{"formula": "bare Ru(0001)", "case": "surface Ru atom (bonded to 9 Ru, and to O of the adsorbate; level with the adsorbate-free surface's top heavy atom; one of 3 alike) beside intact adsorbed Si(OEt)4, coverage 0.99 per nm²", "xc": "r2SCAN ΔSCF on r2SCAN+rVV10 geometries", "remark": "its lab check passed, but had no case like this", "Ru 3d5/2 binding energy (referenced to the Fermi level, calibrated to one measured line) [eV]": 279.76, "XPS chemical shift of Ru 3d5/2 from the substrate component [eV]": -0.24, "Ru 3d5/2 CLS in the initial-state approximation, relative to the substrate peak [eV]": -0.18, "Ru 3d5/2 core-level shift from the substrate line (final-state part only) [eV]": -0.06}